{"formula": "Sc2RuZn4", "sg": "P4/nmm", "case": "Cd substituting for Zn, 1 in 16", "xc": "HSE06", "DOS within ~0.4 eV of EF [states/eV per atom]": 0.162}
{"formula": "CrMnAl", "sg": "I4mm, tetragonal", "case": "Fe_Cr defect, substitution level 1/9", "xc": "HSE06", "DOS within ~0.4 eV of EF [states/eV per atom]": 0.504}
{"formula": "Ti₂IrGe₂", "sg": "C2/m, monoclinic", "case": "Sb_Ge defect (4-fold site), substitution level 1/12", "xc": "r2SCAN+D3(BJ)-ATM", "DOS within ~0.4 eV of EF [states/eV per atom]": 0.585}
{"formula": "ScRuGa₅", "sg": "P4/mmm, tetragonal", "case": "Hf_Sc defect, substitution level 1/4", "xc": "v2-sregTM", "DOS within ~0.4 eV of EF [states/eV per atom]": 0.361}
{"formula": "ZrWGe", "sg": "Pnma, orthorhombic", "xc": "HSE06", "DOS within ~0.4 eV of EF [states/eV per atom]": 0.322}
{"formula": "TiRu₂Pt₂Al₃", "sg": "P4mm, tetragonal", "case": "Mn_Ru defect (next to 4 Al, 1 Pt, 5 Ru and 4 Ti), substitution level 1/8", "xc": "r2SCAN", "DOS within ~0.4 eV of EF [states/eV per atom]": 0.303}
{"formula": "SrPdIn", "sg": "Pnma", "xc": "SOGGA", "DOS within ~0.4 eV of EF [states/eV per atom]": 0.523}
{"formula": "Ca₃Cu₇Ga₂", "sg": "C2/m, monoclinic", "xc": "LDA", "DOS within ~0.4 eV of EF [states/eV per atom]": 0.470}